Computed values

At the HSE06 on r2SCAN geometries level, substitutional Ga on the Al site at the Al-core 90° Shockley partial in AlSb in #216 (Burgers vector 1/6⟨112⟩, line along ⟨110⟩, glide plane (111), core structure: glide set, with the double-period reconstruction, one defect per 17.5 Å of line) (remark: the same calculation in r2SCAN missed its lab check in Si) shows a defect–dislocation binding energy for q = 0, positive for attraction of 0.19 eV.

At the PBEsol ΔSCF on r2SCAN+rVV10 geometries level, an N atom (in C8H21HfN2O; bonded to 2 C and Hf; one of 2 alike) of the adsorbed product of the step O-Hf(NEt2)3* + H2O → O-Hf(NEt2)2(OH)* + HNEt2 (earlier: Hf(NEt2)4 binds at O-H and loses NEt2 as HNEt2) on α-cristobalite SiO2(101) with 4.9 single silanols per nm² (coverage 0.61 per nm²) (remark: not checked against measurements; the product may have lower forms) shows a core-level N 1s binding-energy shift relative to N bonded to 2 C and Hf in gaseous Hf(NEt2)4 of 0.02 eV.